{"compound": "Ru", "space_group": "P63/mmc", "system": "ordered alloy with W on 1 of 16 Ru sites, neutral Ru15W cell of symmetry P-6m2, in tension along [0001], other stresses relaxed", "method": "PBEsol", "remark": "not checked against measurements; earlier instabilities weren't tested; the pure host has one before its peak; too small to tell from the k-mesh's error", "change in the ideal tensile strength from the pure host's [%]": -0.6}
{"compound": "TiN (titanium nitride)", "space_group": "Fm-3m, no. 225", "system": "ordered alloy with tantalum at a site fraction x = 1/8 on the titanium sublattice, neutral Ti7TaN8 cell of symmetry Fm-3m, in tension along [100], other stresses relaxed", "method": "r2SCAN", "remark": "not checked against measurements; earlier instabilities weren't tested; the pure host has one before its peak; too small to tell from the k-mesh's error", "change in the ideal tensile strength from the pure host's [%]": -0.5}